{"compound": "wurtzite AlN", "space_group": "P63mc", "system": "C on N's site next to Ca on Al's site, charge +1, spin 1/2, about Cs symmetry, nucleus: Al with 4 N at 1.85 to 1.91 Å, 1.91 Å from the atom with the most spin, mean of 2 alike", "method": "HSE06", "remark": "this charge is never the stable one; the isotropic part lacks core polarization", "isotropic ²⁷Al hyperfine coupling a [MHz]": -28.1, "axial ²⁷Al hyperfine coupling b (A∥ = a + 2b) [MHz]": 0.94}